Computed values

| Compound | Symmetry | Functional | Computed band gap Eg [eV] |
|---|---|---|---|
| TaNbCo3Ga | P-6m2 | AM05 | 0.00 |